First-principles data

- orthorhombic ScFeRuCP (Cmc2<sub>1</sub>, orthorhombic): PBEsol density of states within about 0.4 eV of the Fermi level 0.493 states/eV per atom, energy of mixing from ScFe2CP and ScRu2CP in the Cmcm structure 13.86 meV/atom
- tetragonal TaCu (110) (P4/nmm, tetragonal), 7.9 Å film: HSE06 density of states within about 0.2 eV of the Fermi level 0.689 states/eV per atom